Simulation summary

Calculations on Cd substituting for Al (site 1 of 5) in Al5PAs4 (space group R3m) (1 in 15) with r2SCAN meta-GGA yield a lattice constant a of 3.991 Å, a lattice constant c of 49.27 Å, a mean distance from the doped site to its 4 nearest neighbours of 2.605 Å and a change in volume per atom of 1.280 %.
When Nb (Im-3m) is measured, the mean surface energy is 2.1 J/m² (high temperature, printed temperature unit doubtful). With DFT (PBE), we obtain for a bcc Nb(111) slab (d<sub>slab</sub> = 6.6 Å) (remark: doubtful: it includes the strain energy of another functional's geometry) a surface energy of 2.45 J/m2.
Calculations on a slab model of the (100) surface of WRuO<sub>4</sub> (t<sub>film</sub> ≈ 10 Å, surface ∥ parent {110}_tet, S replacing the outermost O) with HSE06 hybrid DFT yield a net magnetic moment of 0.21 μB/atom.
Calculations on neutral Te<sub>i</sub> in α-MoTe<sub>2</sub> (simulation box of 24 atoms) with r2SCAN+rVV10 yield a largest shift of a host atom of 0.412 Å.